Calculated properties

Crystal	Symmetry	Method	Magnetization M [μB per atom]
monoclinic ZrSn$_{2}$S$_{6}$	C2/m	r2SCAN+rVV10	0.0
BaAuGe3	I4mm	r²SCAN	0.0
tetragonal MgSnS$_{2}$	I4$_{1}$/amd	r2SCAN+rVV10	0.0
tetragonal ThSb$_{2}$N	I4/mmm	r2SCAN+rVV10	0.0
monoclinic S$_{3}$Cl$_{2}$	C2/c	r2SCAN+rVV10	0.0
trigonal BaAcH$_{3}$	P3m1	r²SCAN	0.0
rhombohedral Li$_{3}$CdO	R3m	r²SCAN	0.0
verneite (Na$_{2}$Ca$_{3}$Al$_{2}$F$_{14}$)	-	r2SCAN+rVV10	0.0